First-principles data

We ran r2SCAN meta-GGA on Ga_As-C_As in ZB gallium arsenide (charge +1, atom: As with 4 Ga at 2.45 to 2.50 Å, 4.2 Å from the defect) (remark: the ground state's spin is unsure) and found that its As Bader charge q (ground state) is -0.63 e and its Δq_Bader(As) relative to the pristine bulk is 0.04 e.